DFT results

DFT-PBEsol run on tetragonal TaMo₃ [P4/mmm], neutral missing molybdenum atom (site 4 of 4), Ta-rich case, periodic cell with 32 atoms finished: formation enthalpy = 3.4 eV
DFT-HSE06 run on trigonal Y₂CF₂(112̄0) surface [P3̄m1], d_slab = 10.9 Å finished: E_surf = 1.5 J/m²